We ran r2SCAN+rVV10 on the reaction Ru(EtCp)(NC4H4) → C11H12NRu* + H* (by C-H scission, on the surface's metal atoms; Ru(EtCp)(NC4H4) = (ethylcyclopentadienyl)(pyrrolyl)ruthenium) at a full inhibitor layer of bis(dimethylamino)dimethylsilane (bound by SiMe2(NMe2)2 → SiC4H12N* + C2H6N*; 1.1 per nm²), less one molecule per cell, on clean TiN(100) (supercell area of 1.78 nm²) (remark: not checked against measurements; its electronic state is in doubt) and found that its reaction energy (from the separated reactants to the adsorbed products) is -2.53 eV. When the reaction C-H* + RuO4 → C-(RuO4·H)* on α-cristobalite SiO2(101) with a surface OCH3 density of 4.9 nm⁻² (supercell area of 1.63 nm²) is calculated with r2SCAN+rVV10 (remark: this method missed its lab check on barriers), the activation barrier (from the adsorbed state) is 0.95 eV and the transition-state energy (relative to the separated reactants) is 0.43 eV. We ran optB88-vdW//r2SCAN+rVV10 on MoF6 adsorbed on chlorinated monoclinic HfO2(-111), with 2.3 terminal Cl and 6.9 bridging Cl per nm² (1.31 nm² cell) (remark: not checked against measurements; includes the strain of a crowded layer) and found that its molecular adsorption energy (negative if bound) is -0.37 eV. We ran transition-state theory on optB88-vdW//r2SCAN+rVV10 on bis(ethylcyclopentadienyl)ruthenium adsorbed on a full inhibitor layer of (dimethylamino)dimethyl(octyl)silane (bound by SiMe2(nOct)(NMe2) → SiC12H28N* + ½ H2; 1.3 per nm²) on bare Cu(111) slab (supercell area of 1.48 nm²) (remark: not checked against measurements; with estimated vibrations) and found that its Arrhenius activation energy of molecular desorption (250 °C) is 0.86 eV, its log10 of the rate constant of molecular desorption in s⁻¹ (150 °C) is 8.0, its log10 of the rate constant of molecular desorption in s⁻¹ (250 °C) is 10.0 and its log10 of the rate constant of molecular desorption in s⁻¹ (350 °C) is 11.3. When the reaction [C5H14NSi]* + AlEt3 → Et* + [C5H14NSi]AlEt2* (AlEt3 = triethylaluminium) at a full inhibitor layer of (dimethylamino)trimethylsilane (bound by SiMe3(NMe2) → SiC5H14N* + ½ H2; 2.0 per nm²) on bare W(110) slab (1.48 nm² periodic slab, gas held at 10 Pa) is calculated with transition-state theory on optB88-vdW//r2SCAN+rVV10 (remark: not checked against measurements; with estimated vibrations), the log10 of the rate constant of the reaction from the adsorbed state in s⁻¹ (250 °C) is -8.0. We ran transition-state theory on r2SCAN+rVV10 on the reaction MoCl5 → MoCl4* + Cl* at a full inhibitor layer of acetylacetone (enol) (bound by Hacac → C5H7O2* + ½ H2; 2.5 per nm²) on bare Ru(0001) slab (1.57 nm² periodic slab, gas held at 10 Pa) (remark: not checked against measurements; from a constrained structure, not a true saddle; the adsorbed precursor is ionized, so this holds only at about one per cell; the inhibitors move aside, over an unknown barrier; the rate leaves out the wait in a deeper state, so may be far too fast; the top may be a constrained point on the way into the layer; with estimated vibrations) and found that its Arrhenius activation energy of the reaction from the adsorbed state (400 °C) is 0.54 eV and its log10 of the prefactor of the reaction from the adsorbed state in s⁻¹ (400 °C) is 11.8.